DFT results

Within HSE06, a neutral palladium-on-yttrium antisite (Pd_Y) in Pd9 Ti1 Y2 in P4/mmm (24-atom supercell, elemental reference states) (remark: doubtful: it includes the strain energy of another functional's geometry) is found to have an energy of formation of 3.89 eV.
Within r²SCAN+SOC, N substituting for C (next to 2 Nb and 2 Si) in NbSi2C3 in Cm (1 in 15) is found to have a density of states within about 0.4 eV of the Fermi energy of 0.316 states/eV per atom.
A substitutional gold impurity at the silver site (Au_Ag) in Ag1 In3 Ni2 in Cmmm (substitution level 1/6) was studied in OFR2, where its density of states within about 0.4 eV of the Fermi energy equals 0.462 states/eV per atom.
the Ga1 In1 S2 Se1 (010) surface in Cm (thickness t = 5.7 Å) was studied in LDA (remark: doubtful: it includes the strain energy of another functional's geometry), where its γ_surf equals 0.55 J/m2.
A substitutional barium impurity at the strontium site (Ba_Sr) in Ge1 P2 Sr1 in I-42d (substitution level 1/8) was studied in HSE06, where its computed maximum gap around the Fermi energy equals 1.342 eV and its computed highest occupied to lowest unoccupied eigenvalue gap equals 1.342 eV.
Within HSE06, Cu substituting for Zn (next to 8 Zn) in YScZn6 in P4/mmm (1 in 24) is found to have a density of states within about 0.4 eV of the Fermi energy of 0.246 states/eV per atom.
The (101) surface of Mg4NiCu in P4/mcc (8.0 Å film) was studied in MACE-MPA-0 (machine-learned potential), where its γ_surf equals 0.91 J/m2.
Within rVV10, a 2D form of Hf1 S2 in R-3m (3-layer-thick film) is found to have a computed minimum direct band gap of 1.910 eV.
The (110) surface of AgCuAl3 in I4mm (11.9 Å film) was studied in r²SCAN, where its γ_surf equals 1.21 J/m2.
Nb substituting for Ta (site 1 of 2) in Ta4AlB10 in P6/mmm (25% Nb) was studied in r²SCAN, where its unit cell dimension a equals 3.054 Å, its unit cell dimension c equals 16.82 Å, its average distance from the dopant site to its 12 nearest neighbors equals 2.476 Å and its lattice volume change on a per-atom basis equals 0.285 %.
The (100) surface of SrScSb in P4/nmm (9.0 Å film) was studied in WC (remark: doubtful: it includes the strain energy of another functional's geometry), where its γ_surf equals 0.97 J/m2.
Within r²SCAN+D3(BJ), a substitutional fluorine impurity at the oxygen site (F_O) in Ba2 La1 O6 Ru1 in R-3 (substitution level 1/18) (remark: not the ground state) is found to have a net magnetic moment of the simulation cell (spin only) of 8 Bohr magnetons and a largest on-site spin moment of 1.728 Bohr magnetons.
Within v2-sregTM, the Mg2 Rh1 (110) surface in I4/mmm (thickness t = 6.7 Å) is found to have a density of states within about 0.2 eV of the Fermi energy of 0.473 states/eV per atom.
A neutral vacant nitrogen site (Va_N) (site 6 of 6) in Al1 N2 Sc1 in Pmm2 (supercell of 48 atoms) was studied in r²SCAN, where its avg. 1NN radial relaxation around the defect (+ outward, − inward) equals 0.056 Å and its maximum host-atom displacement equals 0.085 Å.
A substitutional tin impurity at the antimony site (Sn_Sb) in Bi2 Sb1 Zr4 in I-42d (substitution level 1/4) was studied in r²SCAN, where its unit cell dimension a equals 8.753 Å, its unit cell dimension c equals 8.798 Å, its average distance from the dopant site to its 8 nearest neighbors equals 3.001 Å and its lattice volume change on a per-atom basis equals 0.011 %.
Se1 Te1 Zn2 in R3m was studied in Stillinger-Weber (force field), where its atomic volume equals 25.6 Å³ per atom.
Within r²SCAN+D3(BJ), the (100) surface of In4GaAs2Sb3 in Imm2 (8.9 Å film) is found to have an E_vac − E_VBM of 4.82 eV.
The (100) surface of RbICl in P-1 (13.7 Å film) was studied in LDA, where its E_vac − E_VBM equals 5.49 eV.
the B2 N1 P1 (100) surface in P-4m2 (thickness t = 7.2 Å) was studied in TPSS (remark: doubtful: it includes the strain energy of another functional's geometry), where its γ_surf equals 1.25 J/m2.
Within PBEsol, a substitutional oxygen impurity at the sulfur site (O_S) (site 1 of 2) in Ag2 Hg1 S3 Se1 Sn1 in Cm (substitution level 1/12) is found to have an energy of substitution of -0.42 eV.
Within r²SCAN, a 2D form of As1 Mn1 S4 in C2/m (layer number N = 1) is found to have a total magnetic moment per atom of 0.39 μ_B/atom.
Within PBEsol, the As2 Cu1 Mg2 O8 (001) surface in P-1 (thickness t = 6.2 Å) is found to have an E_vac − E_VBM of 7.11 eV.
A substitutional iridium impurity at the silicon site (Ir_Si) in C1 N4 Si2 in Aea2 (substitution level 1/8) was studied in mBJ, where its net magnetic moment of the simulation cell (spin only) equals 1 Bohr magnetons and its largest on-site spin moment equals 0.555 Bohr magnetons.
Ca2LaZn3 in P4/mmm was studied in PET-MAD-S 1.6 (machine-learned potential), where its second-order elastic constant C44 equals 27.49 GPa, its Poisson's ratio from the Hill-averaged bulk and shear moduli equals 0.259, its isotropic aggregate V_P equals 3.813 km/s, its transverse wave speed c_T in a polycrystalline solid equals 2.175 km/s and its Debye temperature derived from elastic moduli equals 245.9 K.